We ran r2SCAN+rVV10 on a free-standing (001) slab of monoclinic (P21/c) ZrO2 with 6 cation layers (1 × 3 O removed and 1 × 2 N added per 27 Å² of each surface) (remark: not checked against measurements) and found that its average bond length d_avg in cation layer 1 from the surface (mean of both sides of the slab) is 2.102 Å, its average bond length d_avg in cation layer 2 from the surface (mean of both sides of the slab) is 2.140 Å and its average bond length d_avg in cation layer 3 from the surface (mean of both sides of the slab) is 2.150 Å. When a free-standing (011) slab of monoclinic (P21/c) Hf0.5Zr0.5O2 with 16 cation layers (Hf/Zr/Hf/Zr plane sequence, bare faces) is calculated with r2SCAN+rVV10 (remark: not checked against measurements), the average bond length d_avg in cation layer 1 counted from the side where the vacuum level is higher is 2.070 Å, the average bond length d_avg in cation layer 2 counted from the side where the vacuum level is higher is 2.126 Å, the average bond length d_avg in cation layer 3 counted from the side where the vacuum level is higher is 2.132 Å, the average bond length d_avg in cation layer 4 counted from the side where the vacuum level is higher is 2.136 Å, the average bond length d_avg in cation layer 5 counted from the side where the vacuum level is higher is 2.134 Å and the average bond length d_avg in cation layer 6 counted from the side where the vacuum level is higher is 2.134 Å. We ran r2SCAN+rVV10 on a free-standing (100) film of 5 cation layers cut from body-centred tetragonal (P42/mnm) ZnO (indexed on a 5.5 × 5.5 × 3.3 Å cell, bare) (remark: not checked against measurements) and found that its average bond length d_avg in cation layer 1 from the surface (mean of both sides of the slab) is 1.918 Å, its average bond length d_avg in cation layer 2 from the surface (mean of both sides of the slab) is 1.962 Å and its average bond length d_avg in cation layer 3 from the surface (mean of both sides of the slab) is 1.965 Å. We ran r2SCAN+rVV10 on a free-standing (010) slab of monoclinic (P21/c) HfO2 with 6 cation layers (bare slab subjected to a biaxial strain of -1.5%) (remark: not checked against measurements) and found that its average bond length d_avg in cation layer 1 from the surface (mean of both sides of the slab) is 2.065 Å, its average bond length d_avg in cation layer 2 from the surface (mean of both sides of the slab) is 2.115 Å and its average bond length d_avg in cation layer 3 from the surface (mean of both sides of the slab) is 2.109 Å. When an unsupported ultrathin film of alpha-phase Al2O3 (corundum, R-3c) consisting of 4 cation layers parallel to (10-10) (Miller indices referred to a 4.8 × 4.8 × 13.0 Å cell, clean surface) is calculated with r2SCAN+rVV10 (remark: not checked against measurements; the film left that phase as it relaxed, and what it became depends on the search), the average bond length d_avg in cation layer 1 from the surface (mean of both sides of the slab) is 1.794 Å and the average bond length d_avg in cation layer 2 from the surface (mean of both sides of the slab) is 1.877 Å. When a freestanding (210)-oriented film of rocksalt MgO (Fm-3m, 16 cation layers thick) (2×1 slab, coverage of 2 HF per 39 Å² on each face) is calculated with r2SCAN+rVV10 (remark: not checked against measurements), the average bond length d_avg in cation layer 1 from the surface (mean of both sides of the slab) is 2.002 Å, the average bond length d_avg in cation layer 2 from the surface (mean of both sides of the slab) is 2.080 Å, the average bond length d_avg in cation layer 3 from the surface (mean of both sides of the slab) is 2.094 Å, the average bond length d_avg in cation layer 4 from the surface (mean of both sides of the slab) is 2.086 Å, the average bond length d_avg in cation layer 5 from the surface (mean of both sides of the slab) is 2.097 Å and the average bond length d_avg in cation layer 6 from the surface (mean of both sides of the slab) is 2.096 Å. When a free-standing (100) film of 5 cation layers cut from body-centred tetragonal (P42/mnm) GaN (indexed on a 5.5 × 5.5 × 3.2 Å cell, bare) is calculated with r2SCAN+rVV10 (remark: not checked against measurements), the average bond length d_avg in cation layer 1 from the surface (mean of both sides of the slab) is 1.895 Å, the average bond length d_avg in cation layer 2 from the surface (mean of both sides of the slab) is 1.941 Å and the average bond length d_avg in cation layer 3 from the surface (mean of both sides of the slab) is 1.944 Å. When a free-standing (010) film of 10 cation layers cut from β (C2/m) Ga2O3 (indexed on a 12.2 × 3.0 × 5.8 Å cell, with 3 × (O replaced by NH) on each face per 69 Å² cell) is calculated with r2SCAN+rVV10 (remark: not checked against measurements), the average bond length d_avg in cation layer 1 from the surface (mean of both sides of the slab) is 1.873 Å, the average bond length d_avg in cation layer 2 from the surface (mean of both sides of the slab) is 1.937 Å, the average bond length d_avg in cation layer 3 from the surface (mean of both sides of the slab) is 1.932 Å, the average bond length d_avg in cation layer 4 from the surface (mean of both sides of the slab) is 1.930 Å and the average bond length d_avg in cation layer 5 from the surface (mean of both sides of the slab) is 1.929 Å. We ran r2SCAN+rVV10 on brookite TiO2(100) (Pbca, free-standing slab, 6 cation layers) (orientation given for a 9.2 × 5.4 × 5.1 Å bulk cell, uncapped film at its equilibrium in-plane lattice constants, areas referred to the as-cut film) (remark: not checked against measurements) and found that its average bond length d_avg in cation layer 1 from the surface (mean of both sides of the slab) is 1.853 Å, its average bond length d_avg in cation layer 2 from the surface (mean of both sides of the slab) is 1.947 Å and its average bond length d_avg in cation layer 3 from the surface (mean of both sides of the slab) is 1.951 Å. When a free-standing (110) film of 10 cation layers cut from zinc blende (F-43m) AlN (indexed on a 4.4 × 4.4 × 4.4 Å cell, 2×2 cell, with 5 H2O taken up on each face per 54 Å² cell) is calculated with r2SCAN+rVV10 (remark: not checked against measurements), the average bond length d_avg in cation layer 1 from the surface (mean of both sides of the slab) is 1.848 Å, the average bond length d_avg in cation layer 2 from the surface (mean of both sides of the slab) is 1.864 Å, the average bond length d_avg in cation layer 3 from the surface (mean of both sides of the slab) is 1.895 Å, the average bond length d_avg in cation layer 4 from the surface (mean of both sides of the slab) is 1.888 Å and the average bond length d_avg in cation layer 5 from the surface (mean of both sides of the slab) is 1.889 Å. We ran r2SCAN+rVV10 on a free-standing (0001) film of 6 cation layers cut from hexagonal (P-3m1) La2O3 (Miller indices referred to a 3.9 × 3.9 × 6.1 Å cell, clean surface) (remark: not checked against measurements) and found that its average bond length d_avg in cation layer 1 from the surface (mean of both sides of the slab) is 2.438 Å, its average bond length d_avg in cation layer 2 from the surface (mean of both sides of the slab) is 2.451 Å and its average bond length d_avg in cation layer 3 from the surface (mean of both sides of the slab) is 2.450 Å.